Simulation summary

entrance-channel complex of the gas-phase InF3 + Si2H6 → InHF2 + SiH3SiH2F exchange reaction, spin multiplicity 1 by ωB97M-V//ωB97X-D3(BJ) (remark: not checked against measurements) => 298 K enthalpy referenced to the isolated reactants -39.7 kJ mol⁻¹
SiH3Cl adsorbed on Mo(111) by rev-vdW-DF2 (remark: some starts fell apart, so it may be short-lived) => ΔE_ZPE upon adsorption -0.07 eV, net atoms-in-molecules (AIM) charge of the adsorbate -0.80 e, Δφ on adsorption at 1.2 nm² per adsorbate 0.26 eV, upper end of the adsorbate's harmonic vibrational spectrum 2112 cm-1
otherwise clean Si(001)-2×1, with its top two layers of Ge, reaction Cl* + H* → HCl(g) (recombinative desorption) at the two atoms of one dimer (Ge-Cl and Ge-H), surface cell area 2.36 nm² by transition-state theory on RPBE//r2SCAN+rVV10 (remark: r2SCAN+rVV10 missed its lab check on barriers; the products lie above the transition state) => log10 of the rate coefficient for crossing the barrier, in s⁻¹, at 400 °C 2.8, log10 of the rate coefficient for crossing the barrier, in s⁻¹, at 600 °C 5.2, log10 of the rate coefficient for crossing the barrier, in s⁻¹, at 800 °C 6.7, log10 of the rate coefficient for crossing the barrier, in s⁻¹, at 1000 °C 7.8
Si(100)-(2×1):H with one H bonded to each Si of every dimer, band of the umbrella of CH3 bonded to C (one mode per cell) at the reacting site after the step Si-H* + Si(nPr)Cl3 → Si-Si(nPr)Cl2* + HCl, 1.2 nm² supercell by rev-vdW-DF2 (remark: the product may have lower forms) => harmonic wavenumber 1358 cm-1
a-ZrO2/a-Al2O3 stack, Zr atom (bonded to 6 O at 1.98 to 2.23 Å; 2.8 Å from the defect's centre; 1.1 Å into the amorphous ZrO2 from the interface) at interstitial H (charge +1; at the interface) in a stack by r2SCAN ΔSCF on HSE06 geometries (remark: atoms' shifts narrowly missed their lab check; one small model of the interface) => ΔEB(Zr 3d) relative to the same atom in the defect-free system 0.46 eV
gaseous Ru(CO)3(PH3), name: tricarbonyl(phosphine)ruthenium by r2SCAN-D4//ωB97X-D3(BJ) (remark: not checked against measurements) => VIE 7.90 eV, adiabatic ionization energy 7.13 eV, vertical first electron affinity 0.98 eV, EA_ad 1.63 eV, negative-ion vertical detachment energy 2.50 eV
a free-standing (110) film of 8 cation layers cut from polar orthorhombic (Pca21) HfO2, polar axis c, with 1 × (O added as a peroxide) on each face per 36 Å² cell by r2SCAN+rVV10 (remark: not checked against measurements) => relative polar displacement (film center/bulk, along P_bulk) 88 %, magnitude of the in-plane cation–anion polar displacement at the film center 0.252 Å, absolute out-of-plane polar displacement of the cations with respect to the anions at mid-film 0.003 Å
a-Al2O3 slab with 7.2 surface OH per nm², bis(tert-butylimido)bis(dimethylamido)molybdenum adsorbed on a full inhibitor layer of butylphosphonic acid (bound by BuPO3H2 + OH* → PC4H10O3* + H2O; 5.4 per nm²), 1.11 nm² surface unit cell by transition-state theory on optB88-vdW//r2SCAN+rVV10 (remark: not checked against measurements; crowded by its periodic images; one patch of a glass that a learned potential made; the reference layer relaxed to a lower form; the slab has a lower form; with estimated vibrations) => log10 of the molecular desorption rate constant in s⁻¹ at 150 °C 7.5, log10 of the molecular desorption rate constant in s⁻¹ at 250 °C 9.8, log10 of the molecular desorption rate constant in s⁻¹ at 350 °C 11.4
wurtzite zinc oxide, point defect F_{i}, q = -1, defect density 1×10²⁰ cm⁻³, without phonon-carrier scattering, orientational average by HSE06 (partly with r2SCAN force constants) + T-matrix and Boltzmann transport (remark: the same calculation in r2SCAN missed its lab check on dopants that give free carriers; the defect's scattering is probably a little low) => lattice thermal conductivity at room temperature with defect scattering from force-constant changes only (defect mass neglected) 43.3 W/(m·K)
CaCu5-type Cu5La (No. 191), r2SCAN-relaxed structure by r2SCAN+SOC => G/A (ballistic) across (0001) 0.893 ×10¹⁵ S/m², G/A (ballistic) across (10-10) 0.570 ×10¹⁵ S/m², G/A (ballistic) across (11-20) 0.582 ×10¹⁵ S/m², G/A (ballistic) across (10-11) 0.819 ×10¹⁵ S/m²
gas-phase dissociative ionization e⁻ + Ru(CO)3(thf) → Ru(CO)2(thf) + CO⁺ + 2 e⁻, thf: tetrahydrofuran by r2SCAN-D4//ωB97X-D3(BJ) (remark: not checked against measurements) => 0 K thermochemical threshold energy 15.68 eV
neutral Ba atom interacting with a neutral Hf atom in vacuum, lowest state found, head-on (180° c.m. scattering), c.m. energies by scalar-relativistic Hartree-Fock (remark: not checked against measurements) => minimum interatomic separation R_min in a collision at 1000 eV 0.753 Å, minimum interatomic separation R_min in a collision at 3000 eV 0.554 Å